Calculated properties

Within ωB97X-D3(BJ), gaseous Hf(NCO) (name: (isocyanato)hafnium) is found to have a d(Hf–N) of 2.011 Å.
Within ωB97X-D3(BJ), an intermediate of the gas-phase reaction Hf(N(CH3)2)4 + cyclo[NHSiH2NHSiH2] → Hf(NHSiH2NHSiH2N(CH3)2)(N(CH3)2)3 (singlet, with both the old and the new bonds; second reactant: a molecular model of a silazane ring of two Si; surface modeled: silicon nitride) is found to have a Hf–N separation for the bond that undergoes scission in the reaction of 2.30 Å, a Mayer bond order of the Hf–N bond broken in the reaction of 0.46, a Si–N separation for the bond that undergoes scission in the reaction of 1.81 Å, a Mayer bond order of the Si–N bond broken in the reaction of 0.85, a Hf–N distance (bond formed in the reaction) of 2.42 Å and a Mayer bond index of the Hf-N bond that the reaction creates of 0.35.